First-principles data

formula, symmetry, method, shear modulus [GPa], Young's modulus [GPa]
tetragonal Ag2HgSnTe4, I-42m, r²SCAN+rVV10, 13, 34
tetragonal Ta4N5, I4/m, r2SCAN, 183, 460
monoclinic Fe3ScO6, P21, r²SCAN+U, 66, 175
orthorhombic ZrFeAl4, Cmcm, r2SCAN, 64, 162
Ti2VGa, F-43m, r2SCAN, 35, 95
orthorhombic V2CoRu3GeAs, Pmm2, PBEsol, 77, 208
cubic TiCu5, F-43m, r2SCAN, 68, 179
trigonal ReSi2O6, P-31m, r2SCAN, 181, 452
orthorhombic Zr4TaWTc4C5, Pma2, PBEsol, 133.8, 345
tetragonal CuCoSe2, P-42m, r2SCAN, 22, 56
orthorhombic GaAsSe, Pnma, r2SCAN, 22, 52
trigonal Li6AlCl9, P-31m, r²SCAN+rVV10, 21, 52
RaGeF6, F-43m, r2SCAN, 7, 20
Rb2PaHfTe6, Fm-3m, r²SCAN+rVV10, 20, 53
cubic Zr3V3C, Fd-3m, PBEsol, 49, 133
monoclinic Zn4O2NF, P21/m, r2SCAN, 28, 78